| crystal | system | theory | remark | log10 of the rate constant from the adsorbed state in s⁻¹ at 400 °C |
|---|---|---|---|---|
| a-SiO₂ (4.1 OH/nm²) | reaction O-[C6H15Si]* + MoO2Cl2 → O-MoOCl2(O[C6H15Si])* at a full inhibitor layer of butyl(dimethylamino)dimethylsilane (bound by SiMe2(nBu)(NMe2) + H* → SiC6H15* + C2H7N; 2.1 per nm²), 1.45 nm² surface unit cell, gas-phase pressure of 10 Pa | transition-state theory on HSE06-D3(BJ)//r2SCAN+rVV10 | not checked against measurements; one patch of a glass that a learned potential made; the slab has a lower form; with estimated vibrations | -2.6 |